First-principles data

## heavily gallium-doped 3C-SiC (F-43m, doping concentration 1.5×10²¹ cm⁻³, 3.12% C-site substitution), periodic array of neutral dopants, at the undoped r2SCAN lattice, no spin-orbit coupling
r²SCAN results
remark: not checked against measurements; the valence band edge is ill-defined
theoretical mean energy of the lowest minority-spin impurity band in the gap (above the valence band edge): 0.83 eV
theoretical bottom of the lowest minority-spin impurity band in the gap (above the valence band edge): 0.66 eV
theoretical top of the lowest minority-spin impurity band in the gap (above the valence band edge): 1.31 eV
occupancy of the lowest minority-spin impurity band in the band gap: 96 %
share on Ga of the lowest minority-spin impurity band in the gap: 31 %
contribution of the neighbors of Ga to the lowest minority-spin impurity band in the gap: 27 %